Ga3Sn5F19 [I4cm] was studied in r2SCAN, where its electrons per atom (filled shells, Sn 5p) equals 0.7, its band centre from the valence band top (filled shells, Sn 5p) equals -4.00 eV, its electrons per atom (filled shells, F 2p) equals 5.6 and its band centre from the valence band top (filled shells, F 2p) equals -4.15 eV.

Cu2NiGe [I4/mmm] was studied in r2SCAN, where its volume equals 11.8 Å³ per atom.

Within r2SCAN, EuCo2Ga3 [Cmcm] is found to have a log moment slope with log volume of 0.43 and a hydrostatic bulk modulus of 92.4 GPa.

AgAl7 [P-1] was studied in r2SCAN, where its wavelength (dip in reflectance) equals 670 nm and its reflectance (dip in reflectance) equals 82 %.